Simulation summary

crystal, symmetry, system, theory, remark, result, measured
TlAl3Te5, Cc, -, DFT (r2SCAN), -, total magnetic moment per atom 0.00 μ_B/atom, -
KLaNiO3, P4/mmm, -, r2SCAN+U, -, atomic volume 14.8 Å³ per atom, -
lithium copper oxide LiCuO, P42/ncm, -, r2SCAN+rVV10, -, total magnetic moment per atom 0.00 μ_B/atom, -
AgPaSe3, Cmcm, -, r2SCAN+rVV10, -, total magnetic moment per atom 0.00 μ_B/atom, -
cesium titanium sulfide Cs2TiS3, Cmcm, -, DFT (PBE), -, atomic volume 32.1 Å³ per atom, -
scandium nickel antimonide Sc2NiSb2, Pn-3m, -, DFT (r2SCAN), -, total magnetic moment per atom 0.00 μ_B/atom, -
lutetium platinum phosphide LuPtP, P-6m2, (0001) face, DFT (r2SCAN), -, surface energy σ 1.69 J m⁻², -
pre-perovskite lead titanate, -, -, r2SCAN+rVV10, -, B_0 74 GPa, "PbTiO3 (tetragonal perovskite, P4mm): bulk modulus = 82.4 GPa (Birch-Murnaghan fit, K0' assumed 4.0, X-ray diffraction compression)"
Dy2NiO4, Cmce, -, a study of an altermagnet's splitting in HSE06 (with r2SCAN+U's k-mesh correction), from a coarse k-mesh, average altermagnetic splitting ⟨ΔE⟩ from HSE06 0.005 eV, -
calcium yttrium nickel silicide CaYNiSi2, C2/m, -, DFT (r2SCAN), -, E_form -0.73 eV/atom, -
Y4B7C9, Pm, -, DFT (PBE), -, ρ_calc 4.30 g/cm3; signed distance to the hull of all other phases (positive above) 16 meV per atom; cohesive energy (E_coh) 6.96 eV/atom; Fermi-level density of states 0.21 per eV per atom, -
DyHTe, P-6m2, -, DFT (PBE), -, E_form -1.15 eV/atom, -